Simulation summary

gallium nitride, Fe–B defect pair (FeGa–BGa), charge 0, spin 5/2, about C1 symmetry, nucleus: Ga with 4 N at 1.95 to 1.96 Å, 3.24 Å from the atom with the most spin | PBEsol on HSE06 geometries (remark: the isotropic part lacks core polarization) | A_iso(⁶⁹Ga): 9.50 MHz | ⁶⁹Ga anisotropic hyperfine parameter b (A∥ = a + 2b): 1.18 MHz
beta-gallium(III) oxide, S–Li defect pair (SO–LiGa), charge -1, spin 1/2, on the Ga site with 4 O at a mean 1.84 Å and the O site with 3 Ga at a mean 1.91 Å, about Cs symmetry, nucleus: Ga with 4 O at 1.83 to 1.87 Å, 3.29 Å from the atom with the most spin, mean of 2 alike | HSE06 (remark: this charge is never the stable one; the isotropic part lacks core polarization) | A_iso(⁶⁹Ga): -11.7 MHz | ⁶⁹Ga anisotropic hyperfine parameter b (A∥ = a + 2b): 0.31 MHz